Computed values

| Formula | Space group | Case | Method | Remark | Result |
|---|---|---|---|---|---|
| Nb2CSi | Pmmn | pressurized to 6 GPa | r2SCAN | - | DOS near EF (about ±0.2 eV) 0.536 states/eV per atom |
| titanium aluminide | R-3m | - | PBEsol | - | DOS near EF (about ±0.2 eV) 1.084 states/eV per atom; mean Fermi velocity ⟨vF⟩ 2.882 10⁵ m/s; total-energy difference E − E_P-6m2 64.10 meV per atom |
| α-thorium disilicide | - | - | r2SCAN | - | DOS near EF (about ±0.2 eV) 0.652 states/eV per atom |
| LiAg | Pm-3m | on the lattice of MgAg | TPSS | - | DOS near EF (about ±0.2 eV) 0.297 states/eV per atom; mean Fermi velocity ⟨vF⟩ 10.12 10⁵ m/s |
| Ca2TiMnBi4 | P-4m2 | - | PBEsol | doubtful | DOS near EF (about ±0.2 eV) 0.581 states/eV per atom; spin polarisation in the vicinity of the Fermi level -54.13 %; largest local spin magnetic moment μ_spin 3.485 μ_B |
| Ag2CuIn | P4/mmm | - | vdW-DF-C09 | - | DOS near EF (about ±0.2 eV) 0.289 states/eV per atom; mean Fermi velocity ⟨vF⟩ 11.63 10⁵ m/s |
| PtNiSi4 | R-3m | pressurized to 2.5 GPa | PBEsol | - | DOS near EF (about ±0.2 eV) 0.320 states/eV per atom |
| Hf2Nb2TiC5 | I4mm | pressurized to 4 GPa | SCAN | - | DOS near EF (about ±0.2 eV) 0.254 states/eV per atom |